Computed values

- CH7N3O4S [P21/c, #14]: r²SCAN+rVV10 shifted to the HSE06 gap onset of direct absorption at 1 per μm 7.24 eV, calculated onset above band gap 0.00 eV, onset of direct absorption at 10 per μm 7.25 eV, direct absorption at 589 nm 0.00 per μm, efficiency of an ideal solar cell 0.5 μm thick by direct absorption 0.0 %
- barium aluminum uranium oxide (Ba3Al2UO8) [P-3m1, #164]: r²SCAN+U shifted to the HSE06 gap onset of direct absorption at 1 per μm 3.38 eV, calculated onset above band gap 0.11 eV, onset of direct absorption at 10 per μm 6.07 eV, direct absorption at 589 nm 0.00 per μm, efficiency of an ideal solar cell 0.5 μm thick by direct absorption 1.0 %